Formula & Case & Functional & Remark & Ground-state IAO charge of O [e] \\
\hline
amorphous In$_3$GaZn$_2$O$_8$ capped with amorphous HfO$_2$ & O atom (bonded to 3 Hf at 2.00 to 2.22 Å; 2.8 Å from the defect's centre; 1.9 Å into the amorphous HfO2 from the interface) at an O vacancy (charge 0; 0.7 Å into the amorphous In3GaZn2O8 from the interface) in a stack & HSE06 hybrid DFT & one small model of the interface & -0.76 \\
SiO$_2$/Si(001) stack (structure 3) & added O atom (bonded to 2 Si at 1.64 to 1.65 Å with an angle of 135°; 1.7 Å into the Si from the interface) at a regular Si-Si bond with added O (charge 0; 1.5 Å into the Si from the interface) in a stack & HSE06 hybrid DFT & one small model of the interface & -0.91 \\
Hf$_{0.5}$Zr$_{0.5}$O$_2$ (orthorhombic, (100) orientation) on SiO$_2$ (amorphous) & O atom (bonded to 1 H at 1.01 Å, 1 Si at 1.71 Å and 1 Zr at 2.25 Å; bonded to the added H; 0.4 Å into the amorphous SiO2 from the interface) at an O vacancy with added 2 H (charge +4; 0.4 Å into the amorphous SiO2 from the interface) in a stack & HSE06 hybrid DFT & one small model of the interface; the alloy is an ordered stand-in; the passivant doesn't stay bonded at the defect & -0.81 \\
HfO$_2$/SiO$_2$ (IL)/Si(001) & O atom (bonded to 1 Si at 1.66 Å and 2 Hf at 2.14 to 2.44 Å; 1.7 Å from the defect's centre; 0.4 Å into the amorphous HfO2 from the SiO2/HfO2 interface nearest the channel's upper face) at an O vacancy (charge 0; 0.1 Å into the amorphous HfO2 from the SiO2/HfO2 interface nearest the channel's upper face) in a stack & HSE06 hybrid DFT & one small model of the interface; includes a wider rearrangement of the stack; atoms move off their sites & -0.89 \\
ZrO$_2$/SiO$_2$ (IL)/Si(001) & O atom (bonded to 1 Si at 1.61 Å and 1 Zr at 2.05 Å with an angle of 95°; 2.1 Å from the defect's centre; 2.4 Å into the amorphous SiO2 from the SiO2/ZrO2 interface nearest the channel's upper face) at interstitial H (charge -1; 2.8 Å into the amorphous SiO2 from the Si/SiO2 interface at the channel's upper face) in a stack & HSE06 hybrid DFT & one small model of the interface; atoms move off their sites & -0.89 \\
amorphous SiO$_2$ capped with amorphous Al$_2$O$_3$ & O atom (bonded to 3 Al at 1.74 to 1.85 Å; 4.5 Å from the defect's centre; 5.3 Å into the amorphous Al2O3 from the interface) at an O vacancy (charge 0; 3.7 Å into the amorphous Al2O3 from the interface) in a stack & HSE06 hybrid DFT & one small model of the interface & -0.90 \\
amorphous Al2O3 on amorphous InGaZn4O7 & O atom (bonded to 1 O at 1.45 Å, 1 Zn at 2.06 Å and 2 In at 2.24 to 2.27 Å; 3.5 Å from the defect's centre; 5.2 Å into the amorphous InGaZn4O7 from the interface) at interstitial O (charge 0; 2.5 Å into the amorphous InGaZn4O7 from the interface) in a stack & HSE06 hybrid DFT & one small model of the interface; includes a wider rearrangement of the stack; atoms move off their sites & -0.54 \\
amorphous InGaZnO$_4$ capped with amorphous SiO$_2$ & O atom (bonded to 1 Ga at 1.89 Å, 1 Zn at 2.07 Å and 1 In at 2.07 Å; 2.8 Å from the defect's centre; 2.5 Å into the amorphous InGaZnO4 from the interface) at an O vacancy with added N (charge -1; at the interface) in a stack & HSE06 hybrid DFT & one small model of the interface; includes a wider rearrangement of the stack & -0.93 \\
non-crystalline Al$_2$O$_3$ on the ($\bar{2}$01) plane of beta-phase Ga$_2$O$_3$ & O atom (bonded to 3 Ga at 1.82 to 1.98 Å; 4.4 Å from the defect's centre; 5.9 Å into the β-Ga2O3 from the interface) at an O vacancy with added 2 H (charge +4; 2.5 Å into the β-Ga2O3 from the interface) in a stack & HSE06 hybrid DFT & one small model of the interface; the glass has partly ordered; includes a wider rearrangement of the stack; atoms move off their sites; the passivant doesn't stay bonded at the defect & -0.77 \\
Hf$_{0.5}$Zr$_{0.5}$O$_2$/SiO$_2$ (IL)/Si(001) & O atom (bonded to 1 H at 0.97 Å, 1 Si at 1.69 Å and 1 Zr at 2.21 Å; bonded to the added H; 0.6 Å into the amorphous SiO2 from the SiO2/Hf0.5Zr0.5O2 interface nearest the channel's lower face) at interstitial H (charge +1; 1.2 Å into the amorphous SiO2 from the SiO2/Hf0.5Zr0.5O2 interface nearest the channel's lower face) in a stack & HSE06 hybrid DFT & one small model of the interface & -0.77 \\